DFT results

formula  symmetry  case  method  result
tetragonal NiWTi2  P4/mmm, no. 123  -  HSE06  DOS near EF (about ±0.2 eV) 0.631 states/eV per atom; Fermi-surface average of vF 4.711 10⁵ m/s
rhombohedral MoTi3C4(11-20) surface  R-3m, no. 166  film thickness 4.6 Å  r2SCAN+rVV10  DOS near EF (about ±0.2 eV) 0.459 states/eV per atom
Pt5Co  -  (110) slab, slab thickness ca. 8 Å, Miller indices {100} in the underlying cubic lattice, Fe substitution at the outermost Co positions  LDA  DOS near EF (about ±0.2 eV) 1.421 states/eV per atom; degree of spin polarisation around EF -8.00 %; maximum atom-resolved spin moment 3.122 Bohr magnetons
cubic Al2Pd(110) surface  Fm-3m, no. 225  film thickness 10.4 Å  PBEsol  DOS near EF (about ±0.2 eV) 0.455 states/eV per atom
orthorhombic MnZrP(010) surface  Pnma, no. 62  film thickness 7.2 Å  r²SCAN  DOS near EF (about ±0.2 eV) 0.546 states/eV per atom; degree of spin polarisation around EF -10.23 %; maximum atom-resolved spin moment 3.866 Bohr magnetons
Zn2Rh2Mg  -  (100) slab, thickness: approx. 14 Å, indexing: ordered cell  vdW-DF-cx  DOS near EF (about ±0.2 eV) 0.449 states/eV per atom
VScSb  -  (001) slab, approximately 13 Å thick, indexed in the ordered unit cell, with Hf on the outermost Sc sites  AM05  DOS near EF (about ±0.2 eV) 0.808 states/eV per atom; degree of spin polarisation around EF 3.24 %; maximum atom-resolved spin moment 0.380 Bohr magnetons
Y3RhGa3Sn2  -  (10-10) film, about 12 Å thick (on the ordered crystal's own axes), with Pb for the outermost Sn  HSE12s  DOS near EF (about ±0.2 eV) 0.454 states/eV per atom
hexagonal AgPdZr(11-20) surface  P63/mmc, no. 194  film thickness 9.4 Å  HSE06  DOS near EF (about ±0.2 eV) 0.742 states/eV per atom
tetragonal V3Te2  I4/mmm, no. 139  isolated sheet, 1L  MS-PBEl  DOS near EF (about ±0.2 eV) 0.690 states/eV per atom
rhombohedral tin sesquiselenide (Sn2Se3)  R-3m, no. 166  -  HSE06+D3(BJ)  DOS near EF (about ±0.2 eV) 0.281 states/eV per atom
tetragonal ZnRu2Cr(110) surface  P4/mmm, no. 123  film thickness 8.1 Å  HISS  DOS near EF (about ±0.2 eV) 0.442 states/eV per atom